RPBE//r²SCAN+rVV10 run on silanol-terminated alpha-quartz SiO2 (0001) surface, 9.7 OH nm⁻², all geminal, etch step (*O)SiF3 + HF(g) → *OH + SiF4(g) (HF breaking the last Si-O back bond, with a neighbouring group of the surface as the proton's relay; once the site has reacted with 1 HF), 1.44 nm² surface cell (remark: r2SCAN+rVV10 missed its lab check on barriers; a higher saddle may lie on the way) finished: forward activation barrier starting from the adsorbed reactant = 1.33 eV, transition-state energy relative to the separated reactants = 1.06 eV, reverse barrier height referenced to the adsorbed products = 1.84 eV
RPBE//r²SCAN+rVV10 run on Si(001)-(2×1)-H surface, reaction SiH3(g) + H* → SiH4(g) (abstraction by a radical) at a surface Si atom, 2.36 nm² surface cell (remark: r2SCAN+rVV10 missed its lab check on barriers; a barrierless path may exist) finished: surface reaction barrier from the adsorbed reactant, E_act = -0.01 eV, transition-state energy relative to the separated reactants = 0.17 eV, Eb,rev referenced to the adsorbed products = 0.51 eV, Ea,overall incl. desorption (largest energy increase from any state to a later one) = 0.17 eV